DFT results

ordered Hf₂In₀.₅Ga₀.₅N (P6̄m2); PET-MAD-S 1.6 (machine-learned potential); lowest optical phonon frequency at Γ (imaginary shown as negative) 52.03 cm-1